Calculated properties

PBEsol gives a selenium atom occupying a germanium lattice site (SeGe) in α-PbO2-type germanium oxide (Pbcn) (1 in 8) a substitutional energy of 4.27 eV.